{"compound": "barium strontium magnesium arsenide (BaSr3Mg2As4)", "space_group": "Cm", "system": "+0.75% uniaxial strain parallel to [001]", "method": "GGA-PBEsol", "remark": "without LO-TO splitting", "highest phonon wavenumber at q = 0 (without LO–TO splitting) [cm-1]": 275}
{"compound": "GaAlP2", "space_group": "I-42d", "method": "r²SCAN", "highest Γ-point phonon frequency of the simulation cell [cm-1]": 445.1}
{"compound": "molybdenum silicide (Mo2Si)", "space_group": "I4/mcm", "system": "sheared by +5.4% between the [100] and [001] axes", "method": "HSE", "remark": "without LO-TO splitting", "highest phonon wavenumber at q = 0 (without LO–TO splitting) [cm-1]": 482}
{"compound": "Ta4AlW5 intermetallic", "space_group": "P4/mmm", "system": "(001)-plane biaxial strain: -0.5%", "method": "r²SCAN", "lowest ω_opt(Γ) (< 0 if imaginary) [cm-1]": 44.89}
{"compound": "NiCu2SiO4", "space_group": "P2/m", "system": "+0.8% uniaxial strain parallel to [001]", "method": "evGW0@r2SCAN", "calculated electronic band gap [eV]": 2.79}
{"compound": "Sn3Si5", "space_group": "R3m", "method": "r2SCAN+rVV10+SOC", "volume [Å³/atom]": 25.1}
{"compound": "Pb4GeSn3", "space_group": "Amm2", "method": "r2SCAN+rVV10", "N(E) within ~0.2 eV of E_F [states/eV per atom]": 0.161}
{"compound": "TiO2-II", "space_group": "Pbcn", "system": "-1.5% biaxial strain in the (001) plane", "method": "r²SCAN", "static dielectric constant": 62.9, "observed": "unstrained TiO2 (phase not stated): static permittivity = 100 (same at 1 MHz)"}
{"compound": "cesium tin antimonide (CsSnSb)", "space_group": "R3m", "method": "GGA-PBEsol", "calculated E_g^dir [eV]": 0.329}
{"compound": "TiPd2Sn intermetallic", "space_group": "I4/mmm", "method": "r²SCAN", "c13 [GPa]": 155.6, "c33 [GPa]": 184.0, "c44 [GPa]": 68.24, "polarization-averaged intraband plasma energy [eV]": 3.143, "unscreened plasma energy in the basal plane [eV]": 3.113, "free-carrier plasma energy in the c direction [eV]": 3.203}
{"compound": "ordered Si0.5Sn0.5", "space_group": "Fmmm", "system": "(010)-plane biaxial strain: -0.8%", "method": "SevenNet-l3i5 (machine-learned potential)", "strain-induced change in total energy [meV per atom]": 1.327, "average in-plane stress (tensile positive) [GPa]": -0.933}
{"compound": "GaAsO4", "space_group": "I-4", "method": "PET-OMAD-S (machine-learned potential)", "K_0 [GPa]": 24}